When the Li(Ga) defect in GaP (charge -1, spin 1/2, about C3v symmetry, nucleus: P with 3 Ga at 2.34 Å and 1 Li at 2.54 Å, with the most spin) is calculated with DD-PBE0 on HSE06 geometries (remark: the isotropic part lacks core polarization), the ³¹P Fermi contact hyperfine constant is 97.4 MHz and the axial hyperfine parameter b of phosphorus-31 (with A∥ = a + 2b) is 129 MHz.
We ran DFT (r2SCAN) on a V_N–H complex near the HfO₂/GaN(0001) interface (1.5 Å from the HfO₂/Ga-face GaN(0001) interface (interface 1), on the GaN side) (remark: one site in one model; the defect moves or rebonds away from this site; includes a wider rearrangement of the stack; its depth differs with its charge; not checked against measurements) and found that its H binding energy, interstitial reference 5.1 Å into the GaN (positive = bound), n-type limit with EF at the GaN CBM is 0.45 eV.
We ran transition-state theory on rev-vdW-DF2//r2SCAN+rVV10 on the etch step (*N)(*O)2Si(NH2) + HF(g) + H2O(g) → (*N)(*O)2SiF + H2O(g) + NH3(g) (HF replacing NH2, with H2O as the proton's relay) on amorphous Si₂N₂O with NH₂, OH and NH surface densities of 1.7, 3.4 and 3.4 nm⁻², respectively (1.18 nm² slab cell, reaction at the Si with starting bonds of 1.63 and 1.64 Å to O and 1.71 and 1.72 Å to N, of which the 1.71 Å one is cleaved) (remark: r2SCAN+rVV10 missed its lab check on barriers; its edge-sharing tetrahedra may be unusually reactive; one patch of a glass that a learned potential made; one site of one small amorphous model; the products lie above the transition state; the surface is metastable, as it has a lower form) and found that its log10(k/s⁻¹) for barrier crossing from the adsorbed state at 25 °C is 0.1, its log10(k/s⁻¹) for barrier crossing from the adsorbed state at 250 °C is 5.0 and its log10(k/s⁻¹) for barrier crossing from the adsorbed state at 600 °C is 7.5.
We ran PBEsol ΔSCF on r2SCAN+rVV10 geometries on a C atom (in a molecule with no bond to the surface; bonded to O and Ru; one of 3 alike) of intact adsorbed tricarbonyl(2,3-dimethylbutadiene)ruthenium on amorphous Al2O3 with 7.2 OH per nm² (coverage 0.90 per nm²) (remark: its lab check passed, but had no case like this; one small patch, and a learned potential made the glass; the surface is metastable, as it has a lower form) and found that its binding energy Eb of the carbon 1s level with respect to the vacuum level of the surface without adsorbates (calibrated to one measured line) is 292.76 eV.
When a Ta atom (bonded to 5 Cl, and to As of the surface) of intact adsorbed TaCl5 on clean GaAs(110) surface (at a coverage of 0.74/nm²) is calculated with r2SCAN ΔSCF on r2SCAN+rVV10 geometries (remark: not checked against measurements; less sure, as electrons probably drifted into a level that the hole pulls down; less sure for a transition metal in a compound), the Ta 4f7/2 binding energy shift relative to Ta bonded to 5 Cl in gas-phase TaCl₅ is -2.72 eV and the final-state term of ΔBE(Ta 4f7/2) vs. gas-phase TaCl₅ (reference Ta bonded to 5 Cl) is -2.62 eV.
When the reaction NH3(g) + CH3* → NH2* + CH4(g) (exchange with a surface group; the molecule's H atom bonds to the surface group's C atom, and the rest of the molecule stays on the surface) at a surface Ga atom on otherwise H-covered GaN(0001) surface at −3.0% biaxial in-plane strain (θ_H = 0.75 ML, neighbouring Ga site occupied by H, cell area 0.99 nm²) is calculated with r2SCAN+rVV10, the transition-state interatomic distance of the H–C bond made in the reaction is 1.25 Å, the d(N–H) at the TS (bond cleaved) is 1.57 Å, the d(Ga–C) at the TS (bond cleaved) is 2.26 Å and the lower bound on the size of the imaginary frequency along the reaction coordinate at the TS is 755 cm^-1.
We ran hybrid DFT (HSE06) on the B(Ge)-V(Ge) complex in zinc-blende SiGe (ordered-alloy cell, N↑ − N↓ equivalent to 1 μB with defect charge 0 and 0 μB with defect charge -1) (remark: the same atoms are lower as another defect; the spin is unsure; a lower electronic state was found; such energies were too low in their lab check) and found that its Eem for electron capture at q = 0 (vertical, if radiative) is 0.43 eV and its vertical valence-band-to-defect transition energy, initial charge 0 is 0.66 eV.
We ran r2SCAN + one-dimensional multiphonon theory with HSE06 coupling on the Si(Hf) defect in ZrHfO₄ (Pc) (total magnetic moment 1 μB for q = +1 and 0 μB for q = 0) (remark: it has rearranged away from the named sites; the host also self-traps holes; from an extrapolated curve; such values missed their lab check badly, and real capture can be far faster) and found that its σp (direct multiphonon, 300 K, q = 0) is 1.3e-16 cm².
When the silicon nitride wet-etch step in which water, aided by NH₃, cleaves the Si-N bond of the model cluster Si(NH₂)F₂-NHSiH₃ in aqueous solution (1 M etchant, 3 more waters treated explicitly, associative channel) is calculated with r2SCAN-D4/SMD//B3LYP-D4 (remark: this method missed its lab check), the Gibbs free energy of the reactant complex relative to the separated reactants at 25 °C is 24.6 kJ mol⁻¹, the activation free energy ΔG‡ from the isolated reactants to TS1 at 25 °C (H transfer with formation of the Si-O bond) is 40.1 kJ mol⁻¹, the Gibbs free energy of the first intermediate (adduct) relative to the separated reactants at 25 °C is -14.3 kJ mol⁻¹, the ΔG‡(TS2, H transfer) measured from the separated reactants at 25 °C is -17.6 kJ mol⁻¹, the relative Gibbs energy of the adduct INT2 (25 °C, separated reactants as zero) is -34.7 kJ mol⁻¹ and the free energy of the Si–O bond-forming transition state TS3 relative to the isolated reactants at 25 °C is 7.4 kJ mol⁻¹.
We ran PBEsol ΔSCF on HSE06 geometries on an O atom (bonded to 1 H at 1.01 Å, 2 In at 2.12 to 2.19 Å and 1 W at 2.37 Å; bonded to the added H and W; 6.0 Å into the amorphous InGaZnO4 from the other interface) at W on Ga's site with added H (charge +3; spin moment 1 μB; 6.8 Å into the amorphous InGaZnO4 from the interface) in a stack of SiO₂ on InGaZnO₄ (both amorphous) (remark: atoms' shifts narrowly missed their lab check; one small model of the interface; includes a wider rearrangement of the stack; an unsure alignment) and found that its initial-state component of the O 1s CLS vs. the same atom in the defect-free cell is 1.70 eV and its final-state relaxation contribution to the O 1s BE shift vs. the same atom with no defect is 0.44 eV.
We ran DFT (r2SCAN) on the Snᵢ defect in tetragonal Ta₄N₅ (I4/m) and found that its net Bader charge of tin is 2.16 e, its magnetic moment on the Sn atom is 0 Bohr magnetons, its trace of the relaxation volume tensor is 15.7 Å³ and its minimum Sn-N distance is 2.03 Å.
When the recoil ejection of H2O from the surface of α-quartz SiO2(0001) with 9.7 geminal silanols per nm², then modified (added HF: 1.4 per nm²) (kick along the outward normal to the group H2O as a whole, which has no covalent bonds to the surface and whose H is outermost, 1.44 nm² cell at 0 K, one trajectory after a recoil of 0.7655 eV) is calculated with r2SCAN molecular dynamics (remark: may be off, as the trajectory didn't conserve energy well), the H₂O displacement along the outward normal at t = 19.3 fs is 0.54 Å, the H₂O displacement along the outward normal at t = 38.8 fs is 1.02 Å, the H₂O displacement along the outward normal at t = 62.8 fs is 1.52 Å and the H₂O displacement along the outward normal at t = 91.3 fs is 2.02 Å.